Compound & Space group & Theory & Computed band gap [eV] \\
\hline
HfO$_8$Ti$_2$Zr & No. 25 & GW (G0W0 from PBE) & 3.74 \\